{"compound": "AlZnZr", "space_group": "P63/mmc, no. 194", "method": "r²SCAN", "energy of formation [eV per atom]": -0.5}
{"compound": "CdKCl2F", "space_group": "P21/m, no. 11", "method": "r2SCAN+rVV10", "energy of formation [eV per atom]": -2.1}